Simulation summary

| Compound | Case | Functional | Remark | Harmonic frequency [cm⁻¹] |
|---|---|---|---|---|
| α-cristobalite SiO2(101) surface with 4.9 single silanol groups per nm² | band of the antisymmetric Hf-N stretch of N bonded to two C and Hf (mixed with the rock of CH3 bonded to N; symmetric N-C stretch of CH3 bonded to N; one mode per cell) at the reacting site after the step Ge-O-H* + Hf(NMe2)4 → Ge-O-Hf(NMe2)3* + HNMe2 (earlier: GeCl4 binds at O-H and loses Cl as HCl, then H2O replaces the grafted group's Cl with OH, releasing HCl (three times)), in-plane cell area of 1.6 nm² | DFT-PBEsol | such values missed their lab check in r2SCAN+rVV10; the product may have lower forms | 529 |